Calculated properties

compound	symmetry	method	ε2 at 3 eV excluding the intraband (Drude) term	ε2 at 5 eV excluding the intraband (Drude) term
ZnPtMgY	F-43m, No. 216	r²SCAN	9.2	5.3